DFT results

Compound  System  Method  Remark  Result
a-SiO<sub>2</sub> on a-InGaZnO<sub>4</sub> (model 2)  O atom (bonded to 1 Si at 1.65 Å and 2 In at 2.14 to 2.17 Å; 0.4 Å into the amorphous SiO2 from the interface) in a stack  r²SCAN ΔSCF on HSE06 geometries  atoms' shifts narrowly missed their lab check; one small model of the interface; includes this model's interface dipole  O 1s CLS vs. mean BE inside a-InGaZnO<sub>4</sub> 1.60 eV
amorphous mixed oxide of indium, gallium and zinc in the atomic proportions 2:1:1  O atom (neighbours Ga at 1.82 Å (which has 4 O), In at 2.07 Å (5 O), In at 2.17 Å (5 O)), melt-quench model no. 5, without defects  HSE06 ΔSCF on r²SCAN geometries  not checked against measurements; a learned potential made the glass  E<sub>B</sub>(O 1s) − ⟨E<sub>B</sub>(O 1s, defect-free film)⟩ 0.07 eV
hydroxylated m-ZrO<sub>2</sub>(-111) at a bridging OH coverage of 4.5 nm⁻²  O atom (in C7H12HfNO; bonded to H and Hf, and to Zr of the surface; accepting an H bond from O) of the adsorbed product of the step O-Hf(C5H5)(NMe2)2* + H2O → O-Hf(C5H5)(NMe2)(OH)* + HNMe2 (earlier: HfCp(NMe2)3 binds at O-H and loses NMe2 as HNMe2), 0.75 nm⁻² coverage  PBEsol ΔSCF on r²SCAN+rVV10 geometries  not checked against measurements; the product may have lower forms  O 1s CLS relative to O coordinated to 2 H in an isolated H<sub>2</sub>O molecule -3.14 eV
amorphous mixed oxide of indium, gallium and zinc in the atomic proportions 3:1:1  O atom (of those within 4 Å) whose 1s level changes most at an O vacancy (charge +2)  HSE06 ΔSCF on r²SCAN geometries  not checked against measurements; a learned potential made the glass; without the cell's charged background, about 0.2 eV higher per unit of positive charge; some sites aren't minima in HSE06; some sites include a lasting rearrangement of the glass  mean O 1s core-level binding-energy shift over 16 sites (relative to the O mean in the defect-free film) 0.45 eV; E<sub>b</sub>(O 1s, lowest of 16 sites) − E<sub>b</sub>(O 1s, defect-free film mean) -0.34 eV; highest of 16 site-resolved oxygen 1s binding-energy shifts, with the oxygen mean in the defect-free film taken as zero 1.07 eV; O 1s core-level shift (CLS) from the mean O 1s binding energy of the defect-free film, averaged over the 3 sites with 2 In and 1 Ga nearest neighbours 0.61 eV; mean O 1s core-level binding-energy shift over the 3 sites bonded to 3 In (relative to the O mean in the defect-free film) 0.17 eV
low-density a-InGaZnO<sub>4</sub> model with ρ = 5.53 g·cm⁻³  O atom (neighbours Zn at 1.93 Å (which has 4 O), In at 2.05 Å (4 O), In at 2.21 Å (5 O), In at 2.59 Å (5 O); 3.42 Å from the defect) at an O vacancy holding one H (charge +1; as H on metal; the missing O was bonded to 2 In and 1 Ga; nearest metals In at 2.1 Å, In at 2.2 Å, Ga at 2.9 Å, Zn at 3.8 Å and Zn at 4.1 Å)  HSE06 ΔSCF on r²SCAN geometries  not checked against measurements; a learned potential made the glass; without the cell's charged background, about 0.2 eV higher per unit of positive charge  E<sub>B</sub>(O 1s) − ⟨E<sub>B</sub>(O 1s, defect-free film)⟩ -0.36 eV
amorphous In-Ga-Zn oxide (In:Ga:Zn = 1:1:2)  O atom (neighbours Zn at 1.94 Å (which has 4 O), Zn at 2.10 Å (5 O), In at 2.18 Å (5 O), In at 2.30 Å (6 O)), defect-free, quenched sample 3  LAK ΔSCF on r²SCAN geometries  not checked against measurements; a learned potential made the glass  E<sub>B</sub>(O 1s) − ⟨E<sub>B</sub>(O 1s, defect-free film)⟩ -0.13 eV
dried amorphous SiO2, with strained, exposed Si and 1.4 free OH per nm²  O atom (in CO2; bonded to C, and to Si of the surface) of reacted CO2 (inserted into a surface Si-O bond), coverage 0.69 per nm²  PBEsol ΔSCF on r²SCAN+rVV10 geometries  not checked against measurements; one small patch, and a learned potential made the glass; the surface is metastable, as it has a lower form; other products may be lower  O 1s core-level shift with respect to C-bound O in gaseous CO<sub>2</sub> -2.44 eV
amorphous mixed oxide of indium, gallium and zinc in the atomic proportions 1:4:1  O atom (of a hydroxyl; neighbours Ga at 1.90 Å (which has 5 O), Ga at 2.00 Å (6 O); H at 0.963 Å; 0.96 Å from the defect) at interstitial H (charge -1; as a hydroxyl; nearest metals Ga at 2.4 Å, Ga at 2.4 Å, Ga at 2.5 Å, In at 2.7 Å and In at 2.9 Å)  LAK ΔSCF on r²SCAN geometries  a learned potential made the glass; metals trap two of the electrons, and in HSE06 such forms are almost never as stable as charge +1; includes a lasting rearrangement of the glass; without the cell's charged background, about 0.2 eV higher per unit of positive charge  E<sub>B</sub>(O 1s) − ⟨E<sub>B</sub>(O 1s, defect-free film)⟩ 1.26 eV
a-In-Ga-O (cation ratio In:Ga = 1:5)  hydroxyl's O at interstitial H (charge +1)  HSE06 ΔSCF on r²SCAN geometries  a learned potential made the glass; without the cell's charged background, about 0.2 eV higher per unit of positive charge; some sites include a lasting rearrangement of the glass  mean O 1s core-level binding-energy shift over 8 sites (relative to the O mean in the defect-free film) 1.41 eV; E<sub>b</sub>(O 1s, lowest of 8 sites) − E<sub>b</sub>(O 1s, defect-free film mean) 1.06 eV; highest of 8 site-resolved oxygen 1s binding-energy shifts, with the oxygen mean in the defect-free film taken as zero 1.73 eV; mean O 1s core-level binding-energy shift over the 4 sites bonded to 2 Ga (relative to the O mean in the defect-free film) 1.44 eV; O 1s core-level shift (CLS) from the mean O 1s binding energy of the defect-free film, averaged over the 3 sites with 1 In and 1 Ga nearest neighbours 1.46 eV
beta-Si<sub>3</sub>N<sub>4</sub>  silicon on the nitrogen site paired with oxygen incorporated on the nitrogen sublattice, charge 0, on the N site with 3 Si at 1.73 to 1.74 Å, atom: O with 3 Si at 1.70 to 1.92 Å, part of the defect  PBEsol ΔSCF on r²SCAN geometries  such values missed their lab check  O 1s core-level binding energy shift relative to substitutional O on the N site in charge state +1 -1.05 eV
TiN(001)/HfO<sub>2</sub>(010)/TiN(001) heterostructure with HfO<sub>2</sub> in the monoclinic phase  O atom (bonded to 2 Hf at 1.95 to 1.97 Å with an angle of 108°; 2.7 Å from the defect's centre; 4.3 Å into the monoclinic HfO2(010) from the electrode's outer plane) at interstitial O (2.1 Å into the monoclinic HfO2(010) from the electrode's outer plane) in a stack  PBEsol ΔSCF on r²SCAN geometries  atoms' shifts narrowly missed their lab check; one small model of the interface; the stack has a lower, rebuilt form; includes a wider rearrangement of the stack; atoms move off their sites  defect-induced shift in the O 1s binding energy of the same atom -0.70 eV; O 1s binding-energy shift excluding final-state screening, vs. the same atom with no defect -0.98 eV; O 1s ΔBE, final-state part (with defect minus without, same atom) 0.28 eV
amorphous Al<sub>2</sub>O<sub>3</sub> capped with amorphous HfO<sub>2</sub>  O atom (bonded to 3 Hf at 2.03 to 2.24 Å; 1.8 Å from the defect's centre; 2.5 Å into the amorphous HfO2 from the interface) at an O vacancy (charge +1; spin moment 1 μB; 4.1 Å into the amorphous HfO2 from the interface) in a stack  r²SCAN ΔSCF on HSE06 geometries  atoms' shifts narrowly missed their lab check; one small model of the interface; the mean of any spin-split line; includes a wider rearrangement of the stack  defect-induced shift in the O 1s binding energy of the same atom 0.38 eV
SiO2 on the polar faces of 4H-SiC (model 3)  O atom (bonded to 2 Si at 1.59 to 1.60 Å with an angle of 162°; 3.4 Å from the defect's centre; 1.9 Å into the amorphous SiO2 from the interface at the C face (000-1) of 4H-SiC) at a C dangling bond (backed by three Si) with added F (charge 0; at the interface at the C face (000-1) of 4H-SiC) in a stack  HSE06 ΔSCF  atoms' shifts narrowly missed their lab check; one small model of the interface  core-level shift (CLS) of O 1s from its mean binding energy inside the pristine (defect-free) amorphous SiO<sub>2</sub> -0.34 eV
orthorhombic Hf0.5Zr0.5O2(100) on amorphous SiO2  O atom (bonded to 1 Si at 1.61 Å and 1 Zr at 2.06 Å with an angle of 122°; 2.5 Å from the defect's centre; 0.5 Å into the amorphous SiO2 from the interface) at an O vacancy (charge -2; 1.8 Å into the orthorhombic Hf0.5Zr0.5O2 from the interface) in a stack  PBEsol ΔSCF on HSE06 geometries  atoms' shifts narrowly missed their lab check; one small model of the interface; the alloy is an ordered stand-in; includes this model's interface dipole  core-level O 1s binding-energy shift (relative to the mean line inside the orthorhombic Hf0.5Zr0.5O2 without the defect) -0.78 eV; initial-state part of the O 1s shift (relative to the mean line inside the orthorhombic Hf0.5Zr0.5O2 without the defect) -1.26 eV; screening part of the O 1s XPS chemical shift, measured from the mean line position within the orthorhombic Hf<sub>0.5</sub>Zr<sub>0.5</sub>O<sub>2</sub> with the defect absent 0.48 eV
amorphous mixed oxide of indium, gallium and zinc in the atomic proportions 4:2:3  O atom (of a hydroxyl; neighbours Zn at 1.96 Å (which has 3 O), In at 2.08 Å (6 O); H at 0.970 Å; 0.97 Å from the defect) at an O vacancy holding two H (charge +2; as one H on metal and a hydroxyl; the missing O was bonded to 3 In and 1 Zn; nearest metals In at 2.0 Å, Zn at 2.1 Å, In at 2.3 Å, In at 2.7 Å and Ga at 3.1 Å)  HSE06 ΔSCF on r²SCAN geometries  a learned potential made the glass; without the cell's charged background, about 0.2 eV higher per unit of positive charge  E<sub>B</sub>(O 1s) − ⟨E<sub>B</sub>(O 1s, defect-free film)⟩ 1.22 eV
amorphous SiO<sub>2</sub> capped with amorphous HfO<sub>2</sub>  O atom (bonded to 3 Hf at 2.02 to 2.11 Å; 2.0 Å from the defect's centre; 3.4 Å into the amorphous HfO2 from the interface) at an O vacancy (charge +1; spin moment 1 μB; 2.7 Å into the amorphous HfO2 from the interface) in a stack  HSE06 ΔSCF  atoms' shifts narrowly missed their lab check; one small model of the interface; the mean of any spin-split line; includes a wider rearrangement of the stack  core-level shift (CLS) of O 1s from its mean binding energy inside the pristine (defect-free) amorphous HfO<sub>2</sub> 0.53 eV